Computed values

Compound & Space group & System & Method & Remark & Result \\
\hline
Al5As2P3 & R3m & +1.5% biaxial strain in the (0001) plane & DFT-HSE06 & - & volume per atom 21.9 Å³/atom \\
CaPt$_3$B & P4mm & - & PET-OMAD-S (machine-learned potential) & without LO-TO splitting & top zone-centre optical mode 620 1/cm \\
Ba$_2$RuRhPb$_2$ & P-4m2 & - & BEEF-vdW & - & c$_{33}$ 36.44 GPa; c$_{44}$ 8.68 GPa; Hill-averaged Poisson ratio 0.279; longitudinal wave velocity of the polycrystalline aggregate 2.589 km s⁻¹; S-wave velocity of the polycrystalline material 1.433 km s⁻¹; Θ$_D$ (elastic) 151.4 K \\
WC-type TaC & P-6m2 & shear strain of +1.12% between the [11-20] and [1-100] directions & PET-OMat-S (machine-learned potential) & - & ΔE vs. the undeformed cell 0.587 meV per atom; shearing stress 1.591 GPa \\
Ta$_3$W$_4$Ti & Pmm2 & - & DFT-PBEsol & - & volume per atom 16.7 Å³/atom \\
Ca$_3$La$_4$O$_9$ & R32 & - & DFT (LDA) & - & m$_e$* 0.51 m_e \\
NaAlSe$_2$ & C2 & ε_[010] = +2.4%, uniaxial & DFT-HSE06 & - & computed band gap 3.65 eV \\
AlIn$_3$SnO$_8$ & Cm & - & DFT (LDA) & doubtful: it includes the strain energy of another functional's geometry & ΔE$_f$ -2.17 eV per atom \\
HfTaSi & P4/nmm & - & SOGGA & - & ΔE$_f$ -0.74 eV per atom \\
RuCuAl$_2$ & Cmmm & - & DFT-HSE06 & - & computed band gap 0.00 eV \\
Cd3SnSe4 & I-42m & - & MACE-MPA-0 (machine-learned potential) & - & ΔE$_f$ -0.50 eV per atom \\
monoclinic BaBiO$_3$ & C2/m & ε$_{biax}$ = +2% in the (001) plane, all other strains zero & DFT-r2SCAN & - & average nearest-neighbor distance ⟨d$_{NN}$⟩ 2.284 Å; minimum distance from O to its nearest neighbors 2.148 Å; d$_{max}$ from O to its first coordination shell 2.338 Å \\
Tl$_2$PdCl$_3$Br & Amm2 & ε_[001] = -1.6%, uniaxial & DFT-PBEsol & - & ε$_s$ 12.9 \\
ZrSnO$_4$ & C2/c & - & DFT-HSE06 & - & computed smallest valence-to-conduction band gap at the same k-point 5.173 eV \\
CdMg2SeTe2 & C222 & - & vdW-DF & doubtful: the cell is unstable against strain in DFT & VRH shear modulus G 16.72 GPa; Young's modulus (Voigt–Reuss–Hill average) 43.80 GPa; Hill-averaged Poisson ratio 0.309; longitudinal wave velocity of the polycrystalline aggregate 3.676 km s⁻¹; S-wave velocity of the polycrystalline material 1.931 km s⁻¹; Θ$_D$ (elastic) 205.6 K \\
Sc2Ru3Ga & Cmmm & - & DFT-HSE06 & - & ΔE$_f$ -0.65 eV per atom \\